First-principles data

* aqueous cleavage of the Si-Si bond of SiF-Si at a corner of a ten-atom cage cut from silicon and capped with H, as on a (111) face (a cluster model of silicon) by acid hydrolysis with H3O⁺, 1 M etchant, 3 more waters treated explicitly, associative channel: ωB97M-V/SMD//B3LYP-D4 (remark: this method missed its lab check; probably too high, as the hydronium must stay beside the bond) TS1 electronic energy relative to infinitely separated reactants (Si-O bond forming, H transferring) 51.7 kJ mol⁻¹, electronic energy of the first intermediate (adduct) relative to the separated reactants 44.4 kJ mol⁻¹, relative electronic energy of the second intermediate (bond cleaved, new group at the center, separated reactants set to zero) 102.4 kJ mol⁻¹, electronic energy of TS3 (2 H transfers) relative to the separated reactants 105.3 kJ mol⁻¹, ΔEel(separated reactants → product complex) -87.0 kJ mol⁻¹